Calculations on LaRu3Si2 (P6/mmm) (+3% biaxial strain in the (0001) plane) with DFT (PBE) yield a N(E) within ~0.2 eV of EF of 0.688 states/eV per atom, a strain energy of 8.524 meV per atom and a ⟨σ∥⟩ (tension positive) of 2.093 GPa.